Computed values

the strontium oxide SrO2 (P3_121) (gap: G0W0) was studied in the Bethe-Salpeter equation (on r2SCAN's bands, from G0W0's gap), where its calculated photon energy of the first bright exciton (counted from G0W0's gap) equals 4.09 eV.

Within the Bethe-Salpeter equation (on r2SCAN's bands, from G0W0's gap), the rubidium cadmium chloride RbCdCl3 (Pnma) (gap: G0W0) is found to have a calculated photon energy of the first bright exciton (counted from G0W0's gap) of 5.72 eV.

the barium titanium fluoride BaTiF6 (R-3m) (gap: G0W0) was studied in the Bethe-Salpeter equation (on r2SCAN's bands, from G0W0's gap), where its calculated photon energy of the first bright exciton (counted from G0W0's gap) equals 6.35 eV.

BaTeF6 (P-1) (gap: G0W0) was studied in the Bethe-Salpeter equation (on r2SCAN's bands, from G0W0's gap), where its calculated photon energy of the first bright exciton (counted from G0W0's gap) equals 6.10 eV.

Na3Mg3Sc3TeSe8 (Cm) (gap: G0W0) was studied in the Bethe-Salpeter equation (on r2SCAN's bands, from G0W0's gap), where its calculated photon energy of the first bright exciton (counted from G0W0's gap) equals 3.16 eV.

Rb7Na3Er4(IO3)F21 (R3) was studied in the Bethe-Salpeter equation (on r2SCAN's bands, from G0W0's gap) (remark: 4f levels left out), where its calculated photon energy of the first bright exciton (counted from G0W0's gap) equals 6.16 eV.

Within the Bethe-Salpeter equation (on r2SCAN's bands, from G0W0's gap), winstanleyite (TiTe3O8) (gap: G0W0) is found to have a calculated photon energy of the first bright exciton (counted from G0W0's gap) of 4.13 eV.

NaNO (C2/m) (gap: G0W0) was studied in the Bethe-Salpeter equation (on r2SCAN's bands, from G0W0's gap), where its calculated photon energy of the first bright exciton (counted from G0W0's gap) equals 4.27 eV.